First-principles data

C3Pa2Y in I41/amd, no. 141 / r²SCAN / D_calc 9.80 g/cm3 / cohesive energy E_c 7.18 eV/atom / total DOS at the Fermi energy 0.49 per eV per atom
film of cubic Al (111) on rhombohedral Al2O3 (0001) / r²SCAN+rVV10 / smallest cross-interface atomic separation 2.01 Å / interface dipole potential step ΔV 0.561 eV
film of cubic Cu (100) on tetragonal Ti4O5 (001) / r²SCAN+rVV10 / ideal work of separation 1.80 J/m2 / smallest cross-interface atomic separation 2.35 Å / V_CPD 2.54 eV
film of cubic Au (111) on cubic MgAu (110), lattice match 4 / r²SCAN+rVV10 / ideal work of separation 2.30 J/m2 / smallest cross-interface atomic separation 2.60 Å / V_CPD 1.07 eV
Fm-3m Al(100) on Pnnm NiSb2(101) / r²SCAN+rVV10 / ideal work of separation 1.39 J/m2 / smallest cross-interface atomic separation 2.48 Å / V_CPD -0.298 eV
V3Si on BeTe(110) / r²SCAN with HSE06 band edges (remark: this method failed a lab check: a barrier's change between two contacts on one III–V crystal; this method failed a lab check: a barrier's change between two nitrides or other such compounds on Si or Ge) / electron barrier height 1.38 eV / hole barrier height 1.03 eV
Fm-3m Ir(100) on Pnma SrZrO3(101), fit 2 / r²SCAN+rVV10 with HSE06 band edges (remark: this method failed a lab check: a barrier's change between two metals on one substrate) / electron barrier height 2.46 eV / hole barrier height 2.84 eV
cubic KTaO3 (100) covered by cubic Au (100) / r²SCAN+rVV10 with HSE06 band edges (remark: this method failed a lab check: a barrier's change between two metals on one substrate) / electron barrier height 2.10 eV / hole barrier height 1.33 eV
tetragonal Cu2HgSiTe4 (001) with a cubic NaBr (100) overlayer / r²SCAN+rVV10 with HSE06 band edges / valence band discontinuity ΔE_v (positive if higher in NaBr) -2.72 eV / conduction band discontinuity ΔE_c (positive if higher in NaBr) 1.93 eV
P4/mmm Ba2Nb5O9(001) on F-43m AlSb(100), fit 2 / r²SCAN+rVV10 with HSE06 band edges (remark: this method failed a lab check: a barrier's change between two metals on one substrate) / electron barrier height 1.11 eV / hole barrier height 0.446 eV
film of orthorhombic SrCO3 (101) on orthorhombic BiVO4 (010) / r²SCAN+rVV10 / ideal work of separation 0.648 J/m2 / smallest cross-interface atomic separation 2.40 Å / interface dipole potential step ΔV -0.933 eV
cubic MnSe (100) with a cubic LiBr (100) overlayer / r²SCAN+rVV10 with HSE06 band edges / valence band discontinuity ΔE_v (positive if higher in LiBr) -2.66 eV / conduction band discontinuity ΔE_c (positive if higher in LiBr) 1.28 eV
bilayer LiClO2 / r²SCAN+rVV10 (remark: this method failed a lab check: normal stiffness) / normal interface stiffness (K_nn) 57.5 GPa/nm
Be2OsRe3Zr3 in P4322, no. 95 / r²SCAN / incompressibility 207 GPa
film of hexagonal Tc (10-10) on hexagonal BeO (10-10) / r²SCAN+rVV10 (remark: this method failed a lab check: work of separation) / ideal work of separation 2.03 J/m2
Pt2Si/SiGe (001) metal-semiconductor junction / r²SCAN with HSE06 band edges / electron barrier height 0.543 eV / hole barrier height 0.492 eV
monoclinic ScNbO4 (110) with a cubic BaSnO3 (110) overlayer, lattice match 2 / r²SCAN+rVV10 with HSE06 band edges / valence band discontinuity ΔE_v (positive if higher in BaSnO3) 0.0632 eV / conduction band discontinuity ΔE_c (positive if higher in BaSnO3) -2.49 eV
tetragonal BaTiO3 (110) with a HfO2 (110) [Pca21] overlayer / r²SCAN+rVV10 with HSE06 band edges / valence band discontinuity ΔE_v (positive if higher in HfO2) -0.0278 eV / conduction band discontinuity ΔE_c (positive if higher in HfO2) 2.73 eV
film of hexagonal BN (0001) on rhombohedral YOF (0001) / r²SCAN+rVV10 / ideal work of separation 0.313 J/m2 / smallest cross-interface atomic separation 2.84 Å / interface dipole potential step ΔV -0.169 eV
1L-ZrSeS/1L-PdSe2 / r²SCAN+rVV10 with HSE06 band edges / conduction band discontinuity ΔE_c (positive if higher in ZrSeS) -1.08 eV
(111) ErIr2La surface in P4/mmm, no. 123 / PBEsol / vacuum work function 3.08 eV
tetragonal InGaP2 (112) [zincblende (110)] with a cubic AlAs (110) overlayer / r²SCAN+rVV10 with HSE06 band edges / valence band discontinuity ΔE_v (positive if higher in AlAs) -0.199 eV / conduction band discontinuity ΔE_c (positive if higher in AlAs) 0.000537 eV
In0.5Al0.5As/In0.5625Ga0.4375As heterojunction on a (001) InP substrate / HSE06 with spin–orbit coupling / conduction band discontinuity ΔE_c (positive if higher in In0.5625Ga0.4375As) -0.533 eV / valence band discontinuity ΔE_v (positive if higher in In0.5Al0.5As) -0.296 eV / theoretical band gap of In0.5Al0.5As 1.43 eV / theoretical band gap of In0.5625Ga0.4375As 0.601 eV
AgGaP2Se6 in bilayer form / r²SCAN+rVV10 / normal interface stiffness (K_nn) 45.3 GPa/nm / interfacial shear stiffness 13.4 GPa/nm / gap between the layers' outermost nuclei 3.29 Å
zinc-blende GaAs in F-43m, (331) surface / r²SCAN (remark: may be polar) / E_surf 0.98 J/m2; vs observed: GaAs (F-43m): surface energy 0.87 J/m² ((110) face, fracture energy, fracture experiments)
film of rhombohedral Sr3V2O8 (01-15) on rhombohedral Ba3V2O8 (01-15), lattice match 2 / r²SCAN+rVV10 / ideal work of separation 1.64 J/m2 / smallest cross-interface atomic separation 2.47 Å / interface dipole potential step ΔV 0.0128 eV
film of tetragonal InGaAs2 (100) [zincblende (110)] on tetragonal PbTiO3 (100) / r²SCAN+rVV10 / ideal work of separation 0.677 J/m2 / smallest cross-interface atomic separation 2.21 Å / interface dipole potential step ΔV 0.384 eV
R-3m Sb(0001) on P63mc AlN(11-20) / r²SCAN+rVV10 / smallest cross-interface atomic separation 2.21 Å / interface dipole potential step ΔV -0.0215 eV
Pbcn AlTaO4(010) on C2/c BiO2(001) / r²SCAN+rVV10 with HSE06 band edges / valence band discontinuity ΔE_v (positive if higher in AlTaO4) 0.0233 eV / conduction band discontinuity ΔE_c (positive if higher in AlTaO4) 2.70 eV
film of tetragonal GeO2 (100) on orthorhombic As2O5 (100) / r²SCAN+rVV10 / ideal work of separation 0.894 J/m2 / smallest cross-interface atomic separation 1.67 Å / interface dipole potential step ΔV 1.21 eV
Hf2OsZn in Fm-3m, no. 225 / r²SCAN / G 69 GPa / Young's modulus of elasticity 183 GPa
rhombohedral InF3 (11-20) covered by tetragonal TiAlN2 (001) [rock salt (100)], lattice match 2 / r²SCAN+rVV10 with HSE06 band edges (remark: this method failed a lab check: a barrier's change between two metals on one substrate) / electron barrier height 0.201 eV / hole barrier height 6.24 eV